Q: What does PBEsol+DMFT at 600 K with U = 6.2 eV give for B8 manganese(II) oxide (u: 6.2, double counting: following, kelvin: 600)?
A: The magnetic-ion share of the DMFT DOS at the gap edge where that share is smaller (0 if gapless or if a wide band sets the gap) is 0.0 %.